Computed values

compound; space group; functional; heat of formation [eV/atom]
indium bismuth sulfide (InBiS2); R3m; LDA; -0.41